RbNa3HF3 in Pm-3m / r2SCAN meta-GGA / density: 2.68 g/cm³ / energy above competing phases: 157 meV/atom / cohesive energy: 3.24 eV/atom
LaAu2Cd3 in P6/mmm / r2SCAN meta-GGA / volume: 23 Å³ per atom
BaLaF5 in R3m / r2SCAN meta-GGA / volume: 15 Å³ per atom
LaYOs4 in F-43m / r2SCAN meta-GGA / volume: 19 Å³ per atom